| compound | symmetry | measured | method | formation energy [eV/atom] |
|---|---|---|---|---|
| Ag3F4 | P21/c | - | r2SCAN meta-GGA | -1.23 |
| hexagonal Tl3VO4 | #173 | - | GGA-PBE | -1.56 |
| monoclinic Sr2LuTaO6 | #14 | - | r2SCAN meta-GGA | -3.48 |
| orthorhombic EuGa2O4 | #20 | - | r2SCAN+rVV10 | -2.40 |
| orthorhombic Tl3BaInTe3 | #42 | - | r2SCAN+rVV10 | -0.73 |
| monoclinic V7O15 | #8 | - | r2SCAN+U | -2.36 |
| SiO2 | I-43m | SiO2 (phase not stated): formation enthalpy = -911 kJ/mol | r2SCAN meta-GGA | -3.01 |
| cubic Sc2PdPt | #225 | - | GGA-PBE | -1.08 |
| tetragonal Ag2HgCl6 | #141 | - | r2SCAN+rVV10 | -0.54 |
| LiAsF6 | R-3 | - | GGA-PBE | -2.37 |
| (C3N3Cl3)(Cl2)2 | Cm | - | r2SCAN+D4 | -0.08 |
| tetragonal LiCaUF8 | #82 | - | r2SCAN meta-GGA | -3.79 |
| cubic Mn7O8(AsO4) | #216 | - | r2SCAN+U | -1.90 |
| monoclinic Mg2AlF7 | #8 | - | HSE06 hybrid DFT | -3.62 |
| K2OsNbO6 | P4/mmm | - | r2SCAN meta-GGA | -2.13 |
| BaMnAs2 | Amm2 | - | r2SCAN meta-GGA | -0.98 |
| trigonal TlCo2Cl6 | #162 | - | r2SCAN+U | -0.97 |
| tetragonal YB2C2 | #140 | - | GGA-PBE | -0.44 |
| orthorhombic VO2F | #19 | - | r2SCAN+rVV10 | -2.61 |
| CaFeP2 | Cccm | - | r2SCAN meta-GGA | -0.74 |
| As2O3 | P21 | As2O3 (phase not stated): formation enthalpy = -657 kJ/mol, or -1.36 eV/atom (298 K) | r2SCAN+rVV10 | -1.26 |
| orthorhombic V2WC2 | #63 | - | r2SCAN meta-GGA | -0.34 |
| rhombohedral Fe8N7 | #160 | - | r2SCAN meta-GGA | -0.06 |
| monoclinic Eu2SiSe4 | #4 | - | r2SCAN+rVV10 | -1.57 |
| rhombohedral ordered K0.5Na0.5Ta0.5Nb0.5O3 | #148 | - | r2SCAN meta-GGA | -2.80 |
| triclinic Fe3VO6 | #1 | - | r2SCAN+U | -1.84 |
| Hg3Te2At2 | I212121 | - | r2SCAN+rVV10 | -0.21 |
| cubic Ba2La2As3 | #199 | - | r2SCAN meta-GGA | -1.44 |
| tetragonal ZnMn2O4 | #88 | ZnMn2O4 (hetaerolite, I41/amd): formation enthalpy = -1337 kJ/mol (298.15 K) | r2SCAN+U | -1.95 |
| monoclinic Co2Mn3F10 | #12 | - | r2SCAN+U | -2.71 |
| Na2RuSbO6 | C2/m | - | r2SCAN meta-GGA | -1.54 |
| monoclinic V6O13 | #12 | formation enthalpy = -4420 kJ/mol, or -2.41 eV/atom (298 K) | GGA-PBE | -2.35 |